First-principles data

Task: estimate the r²SCAN+SOC result for Ag3 Rb3 Sb2 (R-3m, no. 166).
Answer: formation energy per atom -0.4 eV atom⁻¹

Q: What does PET-OMat-S (machine-learned potential) give for I4 K2 Pb1 (C2/m, no. 12)?
A: The formation energy per atom is -1.2 eV atom⁻¹.

Task: estimate the DFT-PBEsol result for Pt2 Ta1 (Immm, no. 71).
Answer: formation energy per atom -0.8 eV atom⁻¹

Task: estimate the RPA@r²SCAN result for Ni2As (Fm-3m).
Answer: formation energy per atom -0.2 eV atom⁻¹

Task: estimate the AM05 result for Ga1 La2 Mg1 N1 (P4/mmm, no. 123).
Answer: formation energy per atom -0.8 eV atom⁻¹

Task: estimate the DFT-HSE06 result for Ge1 Ti1 V1 (P4/nmm, no. 129) (remark: doubtful: it includes the strain energy of another functional's geometry).
Answer: formation energy per atom -0.7 eV atom⁻¹

Task: estimate the DFT-HSE06 result for Lu1 O3 Y1 (P2<sub>1</sub>/m, no. 11).
Answer: formation energy per atom -3.5 eV atom⁻¹

Task: estimate the MACE-MPA-0 (machine-learned potential) result for Co9 Ir2 Ni1 (P-62m, no. 189).
Answer: formation energy per atom 0.0 eV atom⁻¹

Task: estimate the DFT-PBEsol result for Ag1 F6 Tc1 (R-3, no. 148) (remark: doubtful).
Answer: formation energy per atom -1.8 eV atom⁻¹

Task: estimate the DFT-r2SCAN result for SrAgCuGe2 (I-4m2).
Answer: formation energy per atom -0.4 eV atom⁻¹

Q: What does DFT-HSE06 give for Ag1 Al6 Cu1 (P4/mmm, no. 123) (remark: doubtful: it includes the strain energy of another functional's geometry)?
A: The formation energy per atom is 0.0 eV atom⁻¹.

Q: What does DFT-r2SCAN give for Ge1 P1 Rb1 (R3m, no. 160)?
A: The formation energy per atom is -0.3 eV atom⁻¹.

Q: What does r²SCAN+D3(BJ) give for Hf1 La2 Mg1 O6 (R-3, no. 148)?
A: The formation energy per atom is -3.7 eV atom⁻¹.

Task: estimate the SevenNet-l3i5 (machine-learned potential) result for LaPd2GeSi (I4mm).
Answer: formation energy per atom -0.9 eV atom⁻¹

Q: What does r²SCAN+D3(BJ) give for C1 Ta1 (P-62m, no. 189)?
A: The formation energy per atom is -0.2 eV atom⁻¹.
As measured, C1 Ta1 (phase not stated) has a formation enthalpy of -144.1 kJ/mol (single crystal, 298.15 K, extrapolated to x = 1 from C1 Ta1_x data, oxygen bomb calorimetry).

Q: What does DFT (LDA) give for Bi1 Ca1 S3 (C2/m, no. 12) (remark: doubtful: it includes the strain energy of another functional's geometry)?
A: The formation energy per atom is -1.0 eV atom⁻¹.